{"formula": "wurtzite GaN containing 33.3 at.% gadolinium relative to total cations", "case": "(0001) film, +2% biaxial strain, Ga32Gd16N48 SQS cell, homogeneous polarization switching via the h-BN-like structure", "xc": "HSE06 on r2SCAN+rVV10 geometries", "remark": "not checked against measurements", "transition-state energy for polarization switching, relative to the initial polar state [meV per formula unit]": 287.3}
{"formula": "polar o-Hf0.5Zr0.5O2 co-doped with cation-site Sc (3.12%) and anion-site F (1.56%)", "case": "zero stress, one Zr16Hf15ScO63F SQS supercell, coherent switching path through the t-phase", "xc": "HSE06 on r2SCAN+rVV10 geometries", "remark": "not checked against measurements", "transition-state energy for polarization switching, relative to the initial polar state [meV per formula unit]": 60.9}
{"formula": "polar o-ZrO2 co-doped with cation-site Sc (6.25%) and anion-site Cl (3.12%)", "case": "stress-free, single Zr30Sc2O62Cl2 special quasirandom structure, collective polarization reversal through the Pbcm intermediate with oxygen crossing the cation planes", "xc": "DFT (PBEsol)", "remark": "not checked against measurements", "transition-state energy for polarization switching, relative to the initial polar state [meV per formula unit]": 111.7, "E_reversed − E_initial (dopants fixed in place) [meV per formula unit]": 1.8, "P_sp (half the switching charge along c) [μC cm⁻²]": 62.2}
{"formula": "HfO2:(Ba,Ta) in the polar Pca2₁ phase, on 3.12% and 6.25% of cation sites respectively", "case": "fully relaxed, one Hf29Ta2BaO64 SQS, lowest unconstrained polarization switching pathway found for 32 f.u.", "xc": "DFT (PBEsol)", "remark": "not checked against measurements", "transition-state energy for polarization switching, relative to the initial polar state [meV per formula unit]": 48.0}
{"formula": "Zn-Ti co-doped wurtzite GaN with 16.7% Zn and 16.7% Ti on the cation sites", "case": "(0001) film, -2% biaxial strain, Ga32Zn8Ti8N48 SQS cell, homogeneous polarization switching via the h-BN-like structure", "xc": "HSE06 on r2SCAN+rVV10 geometries", "remark": "not checked against measurements", "transition-state energy for polarization switching, relative to the initial polar state [meV per formula unit]": 519.4}
{"formula": "Zn-Si co-doped wurtzite GaN with 8.33% Zn and 8.33% Si on the cation sites", "case": "(0001) film, -2% biaxial strain, Ga40Zn4Si4N48 SQS cell, homogeneous polarization switching via the h-BN-like structure", "xc": "DFT (LDA)", "remark": "not checked against measurements", "transition-state energy for polarization switching, relative to the initial polar state [meV per formula unit]": 648.8, "E_reversed − E_initial (dopants fixed in place) [meV per formula unit]": 0.8, "P_sp (half the switching charge along c) [μC cm⁻²]": 146.9}
{"formula": "polar o-ZrO2 with 6.25% of the cations replaced by La and 1.56% of the O sites left vacant as compensation", "case": "(111) film, biaxial strain ε = +1%, one Zr30La2O63 quasirandom cell, lowest-lying unconstrained +P to −P path found, 32 f.u.", "xc": "DFT (PBEsol)", "remark": "not checked against measurements", "transition-state energy for polarization switching, relative to the initial polar state [meV per formula unit]": 35.1}
{"formula": "polar orthorhombic (Pca21) ZrO2 with Mg on 3.12% of the cation sites and W on 3.12% of the cation sites", "case": "stress-free, one quasi-random Zr30MgWO64 cell, uniform polarization reversal through the tetragonal structure", "xc": "DFT (LDA)", "remark": "not checked against measurements", "transition-state energy for polarization switching, relative to the initial polar state [meV per formula unit]": 33.2, "E_reversed − E_initial (dopants fixed in place) [meV per formula unit]": -0.6, "P_sp (half the switching charge along c) [μC cm⁻²]": 55.9}